Calculated properties

| Formula | System | Functional | Remark | Reaction energy with each species adsorbed separately [eV] |
|---|---|---|---|---|
| AlO_ads → Al_ads + O_ads on the (0001) surface of ruthenium | - | rev-vdW-DF2 | this method puts whole depositions too far uphill | -0.17 |
| the reaction PhEt* + O* → cyclo[C(CHCH3)CHCHCHCHCH]* + OH* on Mo(321) | PhEt: ethylbenzene | optB88-vdW//rev-vdW-DF2 | not checked against measurements | -0.15 |